With r2SCAN, we obtain for SrPtSi3 in I4mm a G-modulus of 58 GPa and a Young's modulus of 148 GPa.
With r2SCAN, we obtain for cubic calcium pyrotantalate in Fd-3m, no. 227 a G-modulus of 108 GPa and a Young's modulus of 266 GPa.
With r2SCAN, we obtain for rhombohedral tin tungsten oxide Sn3WO6 in R-3, no. 148 a G-modulus of 27 GPa and a Young's modulus of 71 GPa.
Calculations on trigonal copper iridium oxide CuIr2O6 in P321, no. 150 with r2SCAN yield a G-modulus of 107 GPa and a Young's modulus of 280 GPa.
Calculations on tetragonal yttrium copper antimonide Y2CuSb4 in P-4m2, no. 115 with r2SCAN+rVV10 yield a G-modulus of 38 GPa and a Young's modulus of 97 GPa.
With r2SCAN, we obtain for hexagonal scandium chromium carbide ScCrC2 in P63/mmc, no. 194 a G-modulus of 140 GPa and a Young's modulus of 338 GPa.
With r2SCAN, we obtain for tetragonal dysprosium zirconium antimonide DyZrSb in I4/mmm, no. 139 a G-modulus of 46 GPa and a Young's modulus of 115 GPa.
Calculations on monoclinic chromium vanadium tungsten oxide CrVW2O8 in C2/m, no. 12 with r2SCAN+U yield a G-modulus of 113 GPa and a Young's modulus of 292 GPa.
With PBEsol, we obtain for Y3Te2Se in C2/m a G-modulus of 30 GPa and a Young's modulus of 79 GPa.
Calculations on monoclinic La5B2N6 in C2/m, no. 12 with r2SCAN yield a G-modulus of 72 GPa and a Young's modulus of 184 GPa.
Calculations on orthorhombic lithium cadmium tin selenide Li2CdSnSe4 in Pna21, no. 33 with r2SCAN+rVV10 yield a G-modulus of 13 GPa and a Young's modulus of 35 GPa.
With r2SCAN, we obtain for Sc4BS3 in Cmmm a G-modulus of 75 GPa and a Young's modulus of 182 GPa.